Calculated properties

| Formula | Symmetry | Case | Method | Result |
|---|---|---|---|---|
| CaSrLi$_{8}$B$_{4}$O$_{12}$ | #10 | shear strain of +4.5% between the [001] and [010] directions | DFT (PBE) | mean distance to the nearest neighbour 1.652 Å; shortest distance from O to its first shell of neighbours 1.388 Å; longest distance from O to its first shell of neighbours 1.406 Å |
| CSi$_{3}$ | #156 | - | PET-MAD-S 1.6 (machine-learned potential) | volume 14.5 Å³/atom |
| PtFe$_{6}$Mn | #123 | - | DFT (r2SCAN) | density of states within about 0.2 eV of the Fermi level 0.626 states/eV per atom; spin polarisation near the Fermi level -61.58 %; largest spin moment on one atom 3.551 μB |
| Al$_{3}$Sc$_{2}$BN$_{6}$ | #156 | - | DFT (r2SCAN) | mean electron effective mass 0.70 m_e |